First-principles data

MgCd2STe2 (11-20) [P3m1] (d_slab = 11.0 Å) was studied in HSE, where its surface energy σ equals 0.25 J/m2.
BaAgZn2 (11-20) [R3m] (d_slab = 11.2 Å) was studied in LDA (remark: doubtful: it includes the strain energy of another functional's geometry), where its surface energy σ equals 0.83 J/m2.
Within HSE, Au6AgSn8 (10-11) [R-3] (d_slab = 13.1 Å) (remark: doubtful: it includes the strain energy of another functional's geometry) is found to have a surface energy σ of 0.44 J/m2.
Within r2SCAN+rVV10, CsAuSe3 (100) [C2/c] (d_slab = 9.1 Å) is found to have a surface energy σ of 0.30 J/m2.
Within N12, SrAg2Te2 (10-11) [P-3m1] (d_slab = 7.1 Å) (remark: doubtful: it includes the strain energy of another functional's geometry) is found to have a surface energy σ of 0.11 J/m2.
Within r²SCAN, Fe2Co (110) [I4/mmm] (d_slab = 9.9 Å) is found to have a surface energy σ of 2.70 J/m2.
Within PET-OMat-S (machine-learned potential), SrPtZn (10-10) [P-62m] (d_slab = 6.3 Å) is found to have a surface energy σ of 0.69 J/m2.
Li2TlMnBr6 (100) [P-1] (d_slab = 20.8 Å) was studied in PET-OMat-S (machine-learned potential), where its surface energy σ equals 0.09 J/m2.
The (11-20) surface of CsCO3 [R-3c] (11.9 Å film) was studied in r²SCAN, where its surface energy σ equals 0.16 J/m2.
Within HISS, Sn3Se4 (001) [C2/m] (d_slab = 18.6 Å) (remark: doubtful: it includes the strain energy of another functional's geometry) is found to have a surface energy σ of 0.36 J/m2.
Within mBEEF, wolframite-type scandium niobate (010) [P2/c] (d_slab = 17.0 Å) (remark: doubtful: it includes the strain energy of another functional's geometry) is found to have a surface energy σ of 0.88 J/m2.
Within r2SCAN+SOC, the (11-20) surface of AgCu3Al3 [R3m] (6.9 Å film) (remark: doubtful: it includes the strain energy of another functional's geometry) is found to have a surface energy σ of 1.17 J/m2.
Within GGA-PBEsol, Mg2ScPd2 (11-20) [P-3m1] (d_slab = 9.0 Å) is found to have a surface energy σ of 1.16 J/m2.
Within HSE, IrBiTe (001) [P213] (d_slab = 9.8 Å) (remark: doubtful: it includes the strain energy of another functional's geometry) is found to have a surface energy σ of 0.91 J/m2.
Within GGA-PBEsol, the (100) surface of ZnSeF [C2] (10.2 Å film) is found to have a surface energy σ of 0.36 J/m2.
Pb2Sn4S3Se3 (10-10) [P-3m1] (d_slab = 7.2 Å) was studied in HSE (remark: doubtful: it includes the strain energy of another functional's geometry), where its surface energy σ equals 0.20 J/m2.
Within r²SCAN, RaSb2O6 (11-20) [P-31m] (d_slab = 8.0 Å) is found to have a surface energy σ of 1.14 J/m2.
LaScNi2Sn2 (10-10) [P-3m1] (d_slab = 3.8 Å) was studied in HSE03 (remark: doubtful: it includes the strain energy of another functional's geometry), where its surface energy σ equals 1.52 J/m2.
Within GGA-PBEsol, ZrInAl2 (100) [I-4m2] (d_slab = 8.0 Å) is found to have a surface energy σ of 1.68 J/m2.
Within r²SCAN, the (101) surface of Pd5Ni [P4/mmm] (10.6 Å film) is found to have a surface energy σ of 1.77 J/m2.
Within GGA-PBEsol, the (100) surface of In3BiTe4 [I4/mmm] (12.5 Å film) is found to have a surface energy σ of 0.27 J/m2.
Within r2SCAN+SOC, Ca2Pd2Bi (100) [C2/c] (d_slab = 9.7 Å) (remark: doubtful: it includes the strain energy of another functional's geometry) is found to have a surface energy σ of 0.80 J/m2.
Cs2AgCl7 (010) [I4/mmm] (d_slab = 11.3 Å) was studied in PET-OMat-S (machine-learned potential), where its surface energy σ equals 0.07 J/m2.
Within r²SCAN, the (11-20) surface of Ti2SnN [P63/mmc] (7.8 Å film) is found to have a surface energy σ of 1.54 J/m2.
Within GGA-PBEsol, the (001) surface of VCoSi [Pnma] (10.1 Å film) is found to have a surface energy σ of 3.32 J/m2.
The (110) surface of ScMoO4F [C2/m] (10.5 Å film) was studied in r²SCAN, where its surface energy σ equals 0.59 J/m2.
CuTeSe (110) [P213] (d_slab = 8.9 Å) was studied in GGA-PBEsol, where its surface energy σ equals 0.39 J/m2.
K2TlBr3 (001) [Immm] (d_slab = 20.9 Å) was studied in LDA (remark: doubtful: it includes the strain energy of another functional's geometry), where its surface energy σ equals 0.27 J/m2.
AuAgIn (110) [I4mm] (d_slab = 6.7 Å) was studied in LDA (remark: doubtful: it includes the strain energy of another functional's geometry), where its surface energy σ equals 1.03 J/m2.
SrYAuSe3 (010) [P21/m] (d_slab = 4.1 Å) was studied in PET-OMat-S (machine-learned potential), where its surface energy σ equals 0.44 J/m2.
Sn2HgBi2 (001) [P-1] (d_slab = 5.7 Å) was studied in GGA-PBEsol, where its surface energy σ equals 0.62 J/m2.
The (010) surface of Ba2GeO2S2 [P21/m] (6.1 Å film) was studied in r2SCAN+D3(BJ), where its surface energy σ equals 0.50 J/m2.